{"formula": "bare Cu(111)", "case": "reaction [C8H17O3P]H* + Ru(EtCp)2 → [C8H17O3P]Ru(EtCp)* + EtCpH (Ru(EtCp)2 = bis(ethylcyclopentadienyl)ruthenium) at a full inhibitor layer of octylphosphonic acid (bound by OctPO3H2 → PC8H18O3* + ½ H2; 5.4 per nm²), less one molecule per cell,, 1.48 nm² cell, gas at 10 Pa", "xc": "transition-state theory on rev-vdW-DF2//r2SCAN+rVV10", "remark": "not checked against measurements; from a constrained structure, not a true saddle; the reference layer relaxed to a lower form; with estimated vibrations", "log10 k_fwd (k_fwd in s⁻¹, adsorbed reactant) at 250 °C": -57.4}
{"formula": "amorphous SiO2 surface with an OH density of 4.1 nm⁻²", "case": "TiI4 adsorbed on a full inhibitor layer of (dimethylamino)trimethylsilane (bound by SiMe3(NMe2) + H* → SiC3H9* + C2H7N; 2.8 per nm²), 1.45 nm² cell", "xc": "transition-state theory on HSE06-D3(BJ)//r2SCAN+rVV10", "remark": "not checked against measurements; one patch of a glass that a learned potential made; the slab has a lower form; with estimated vibrations", "log10 of the molecular desorption rate constant in s⁻¹ at 250 °C": 12.0}
{"formula": "bare Ru(0001) slab", "case": "reaction [C5H14NSi]* + Hf(OiPr)4 → OiPr* + [C5H14NSi]Hf(OiPr)3* (Hf(OiPr)4 = tetraisopropoxohafnium) at a full inhibitor layer of (dimethylamino)trimethylsilane (bound by SiMe3(NMe2) → SiC5H14N* + ½ H2; 1.9 per nm²), 1.57 nm² cell, gas at 10 Pa", "xc": "transition-state theory on r2SCAN+rVV10", "remark": "not checked against measurements; an unconfirmed saddle; with estimated vibrations", "log10 k_fwd (k_fwd in s⁻¹, adsorbed reactant) at 250 °C": -7.4}
{"formula": "Si3N4 (amorphous, 4.3 F and 4.3 NH per nm² of surface)", "case": "reaction N-H* + Ru(PhEt)(Et-chd) → N-Ru(Et-chd)(PhEt·H)* (Ru(PhEt)(Et-chd) = (1-ethyl-1,4-cyclohexadiene)(ethylbenzene)ruthenium), 1.16 nm² cell", "xc": "r2SCAN+rVV10", "remark": "this method missed its lab check on barriers; a higher saddle may lie on the way; a lower path may exist; crowded by its periodic images; its edge-sharing tetrahedra may be unusually reactive; one patch of a glass that a learned potential made; the slab has a lower form", "reaction barrier from the adsorbed state [eV]": 2.38}
{"formula": "native oxide of molybdenum, modeled as amorphous MoO3 with 4.1 OH per nm²", "case": "reaction [C2H5O]* + MoO2Cl2 → Cl* + [C2H5O]MoO2Cl at a full inhibitor layer of ethanol (bound by EtOH + OH* → C2H5O* + H2O; 3.4 per nm²), 1.46 nm² cell, gas at 10 Pa", "xc": "transition-state theory on ωB97M-V//r2SCAN+rVV10", "remark": "not checked against measurements; a structure isn't fully relaxed; from a constrained structure, not a true saddle; one patch of a glass that a learned potential made; with estimated vibrations", "base-10 logarithm of the per-site net rate in s⁻¹ at 250 °C, assuming no competing reactions": 2.1, "base-10 logarithm of the per-site net rate in s⁻¹ at 400 °C, assuming no competing reactions": 1.5, "base-10 logarithm of the per-site net rate in s⁻¹ at 550 °C, assuming no competing reactions": 1.0}
{"formula": "bare W(110) slab", "case": "reaction [C4H9S]* + WF6 → F* + [C4H9S]WF5* at a full inhibitor layer of butanethiol (bound by BuSH → C4H9S* + ½ H2; 6.1 per nm²), 1.48 nm² cell, gas at 10 Pa", "xc": "transition-state theory on rev-vdW-DF2//r2SCAN+rVV10", "remark": "not checked against measurements; a higher saddle may lie on the way; an inhibitor lifts off the surface, over an unknown barrier; from a constrained structure, not a true saddle; includes a rearrangement of the surface; the top may be a constrained point on the way into the layer; with estimated vibrations", "base-10 logarithm of the reverse rate coefficient in s⁻¹ at 400 °C": 6.4}
{"formula": "amorphous Al2O3 surface with an OH density of 7.2 nm⁻²", "case": "reaction O-H* + SiHCl3 → O-SiHCl2* + HCl, 1.11 nm² cell, gas at 10 Pa", "xc": "transition-state theory on r2SCAN+rVV10", "remark": "this method missed its lab check on sticking probabilities; a lower path may exist; an adduct forms first, over the path's highest saddle; one patch of a glass that a learned potential made; other bonds change too; the slab has a lower form", "decadic logarithm of the reaction probability per incident molecule at 250 °C": -1.3}
{"formula": "OH/H-terminated Si0.5Ge0.5(100) (Si-OH and Ge-H on every dimer, alternating from side to side along the row)", "case": "tricarbonyl(trimethylenemethane)ruthenium adsorbed on a full inhibitor layer of (dimethylamino)trimethylsilane (bound by SiMe3(NMe2) + H* → SiC3H9* + C2H7N; 3.3 per nm²), less one molecule per cell,, 1.22 nm² cell, gas at 10 Pa", "xc": "transition-state theory on r2SCAN+rVV10", "remark": "not checked against measurements; one random arrangement of the alloy; with estimated vibrations", "lg θeq for molecular adsorption at 250 °C, with no reactions considered": -9.0}
{"formula": "hexagonal-phase La2O3(0001) hydroxylated to 10.0 OH groups/nm²", "case": "reaction [C6H6N]* + HfCl4 → Cl* + [C6H6N]HfCl3 at a full inhibitor layer of aniline (bound by aniline + OH* → C6H6N* + H2O; 3.3 per nm²), less one molecule per cell,, 1.20 nm² cell", "xc": "optB88-vdW//r2SCAN+rVV10", "remark": "not checked against measurements; in the adsorbed product the ligand only bridges to the surface; the slab has a lower form; the surface has many forms, and lower ones may exist", "E(adsorbed products) − E(separated reactants) [eV]": -1.57}
{"formula": "bare Pt(111) slab", "case": "reaction [C4H10O3P]* + Ru(tmm)(CO)3 → [C4H10O3P]Ru(tmm)(CO)2* + CO (Ru(tmm)(CO)3 = tricarbonyl(trimethylenemethane)ruthenium) at a full inhibitor layer of butylphosphonic acid (bound by BuPO3H2 → PC4H10O3* + ½ H2; 4.8 per nm²), 1.67 nm² cell", "xc": "r2SCAN+rVV10", "remark": "not checked against measurements", "E(adsorbed products) − E(separated reactants) [eV]": 1.10, "reaction energy from the separated reactants to the separated products [eV]": 1.11}
{"formula": "amorphous HfO2 surface with an OH density of 6.7 nm⁻²", "case": "reaction O-H* + HfCl4 → O-HfCl3* + HCl at a full inhibitor layer of 1,2-ethanedithiol (bound by ethanedithiol + OH* → C2H5S2* + H2O; 3.3 per nm²), 1.19 nm² cell, gas at 10 Pa", "xc": "transition-state theory on HSE06-D3(BJ)//r2SCAN+rVV10", "remark": "not checked against measurements; an unconfirmed saddle; one patch of a glass that a learned potential made; the separated products may be too high; with estimated vibrations", "base-10 logarithm of the per-site net rate in s⁻¹ at 150 °C, assuming no competing reactions": -0.4, "base-10 logarithm of the per-site net rate in s⁻¹ at 250 °C, assuming no competing reactions": 0.2, "base-10 logarithm of the per-site net rate in s⁻¹ at 350 °C, assuming no competing reactions": 0.0}
{"formula": "bare TiN(100) slab", "case": "MoCl5 adsorbed on a full inhibitor layer of ethanethiol (bound by EtSH → C2H5S* + ½ H2; 5.0 per nm²), 1.78 nm² cell", "xc": "r2SCAN+rVV10", "remark": "not checked against measurements; its electronic state is in doubt; the adsorbed precursor is ionized, so this holds only at about one per cell", "non-dissociative adsorption energy (negative if bound) [eV]": -1.02}